- the reaction O2* → 2 O* on Rh(111) precovered with 2.0 CH2CHCH2 per nm², 1.01 nm² cell: rev-vdW-DF2 oxygen–oxygen distance in the transition structure (bond being broken) 1.63 angstrom, transition-state imaginary-mode wavenumber with immobile slab atoms, sign dropped 390 cm-1, net Bader charge of the adsorbate at the transition state -0.93 e, ΔE<sub>ZPE</sub>‡ for the forward reaction -0.03 eV